r2SCAN meta-GGA run on Cu2V2O7 [P-1], (1-10) surface plane, Cu2O-terminated, with 3 O beneath, from the bulk band edges finished: E_vac − E_VBM = 7.31 eV
r2SCAN with HSE06 band edges run on CdZnS2 [Pmc21], Zn-site vacancy (remark: further charges may be stable) finished: ZPL energy for electron capture by the -1 charge state = 1.47 eV, relaxation energy for electron capture in charge state -1 = 0.38 eV, mean phonon energy ħω for electron capture at q = -1 = 22 meV, lower-bound Huang-Rhys factor for capture of an electron by the defect with charge -1 = 17.1, classical CC-diagram barrier to nonradiative electron trapping by a defect of charge -1 = 0.78 eV, Eem (radiative e⁻ capture, initial charge -1) = 1.09 eV
DD-RSH-CAM run on BiScS3 [P21/m], substitutional Sn on the Bi site (remark: further charges may be stable) finished: (1+/1-) transition level above the valence band = 1.00 eV, (1+/1-) transition level below the conduction band = 1.01 eV
r2SCAN+rVV10 with HSE06 band edges run on CuMgInTe3 [Cm], substitutional Zn on the In site, in the growth that favours it most finished: formation energy in the +1 charge state with the Fermi level at the valence band maximum = 1.44 eV, formation energy in the 0 charge state with the Fermi level at the valence band maximum = 0.48 eV, formation energy in the -1 charge state with the Fermi level at the valence band maximum = 0.71 eV
r2SCAN+rVV10 run on CO2 [P42/mnm] finished: ΔE_hull = 9 meV atom⁻¹, cohesive energy Ec = 5.84 eV/atom, mass density = 1.81 g/cm^3 [experimental value: CO2 (solid, Pa-3): density = 1.565 g/cm³ (193 K)]
r2SCAN meta-GGA run on SrAu2Ga2 [P4/nmm], (001) surface, ending in Ga over 2 Au and, on the other side, ending in Sr over Au finished: average surface energy of the two slab faces = 0.96 J m-2, average of the principal surface stresses (mean of both faces, tension positive) = -0.1 N/m
r2SCAN+rVV10 run on Nb2PtTe6 [C2/m] finished: computed bandgap in the monolayer limit = 0.00 eV
r2SCAN meta-GGA run on Ba2ZnF6 [I4/mmm], (116) surface plane, F-terminated, with a half-occupied layer of F and Ba beneath, from the bulk band edges finished: E_vac − E_VBM = 7.09 eV
HSE06 hybrid DFT run on zinc-blende ZnTe, defect pair of a Te-site vacancy and substitutional Al on the Zn site (remark: the host may rearrange around Al_Zn–v_Te(-1); Al_Zn–v_Te can rearrange into a lower defect) finished: net spin moment at charge -1 = 0 Bohr magnetons
r2SCAN meta-GGA run on SiO2 [P3221], Ca migration by the interstitial mechanism, α-quartz, charge +2 finished: migration barrier height along [0 0 1] = 0.31 eV, 3D migration energy Em (upper bound) = 1.40 eV
r2SCAN with HSE06 band edges run on γ-Ca2SiO4 [Pnma], substitutional Nd on the Ca site, site 4c at 0.22 0.25 0.49, in the growth that favours it most (remark: further charges may be stable) finished: formation energy with the Fermi level at midgap = -1.06 eV
r2SCAN with HSE06 band edges run on beta-NaFeO2-type MgSnN2, N-site vacancy, site 4a at 0.09 0.13 0.38 finished: (2+/1+) double donor level above the valence band = 0.20 eV, (2+/1+) double donor level below the conduction band = 2.08 eV, (1+/0) donor level above the valence band = 2.19 eV, donor ionization energy (1+/0) = 0.08 eV
r2SCAN meta-GGA run on CuFe2InSe4 [I-42m], (001) surface, ending in half a plane of Fe over 2 Se, from the bulk band edges finished: electron affinity (EA) = 5.25 eV
HSE06 hybrid DFT run on 3R β-CuSCN [R3m], substitutional P on the S site finished: acceptor ionization energy (0/1-) = 1.03 eV, (0/1-) acceptor level below the conduction band = 2.39 eV
HSE06 hybrid DFT run on rutile TiO2 [P42/mnm], Al on Ti's site next to F on O's site (remark: sensitive to the host's soft mode; shallow levels aren't counted) finished: most positive stable charge state = 1 e, minimum stable defect charge q = -1 e
r2SCAN meta-GGA run on A15 Mo3Sn [Pm-3n], (100) surface plane, Mo-terminated, with Mo2Sn beneath finished: workfunction = 4.00 eV